AlZnAgPd (space group P4/nmm, No. 129) was studied in HSEsol, where its computed band gap E_g equals 0.00 eV. MgGeIn2Ga2O8 (space group Cm, No. 8) was studied in HSE06, where its computed band gap E_g equals 2.25 eV.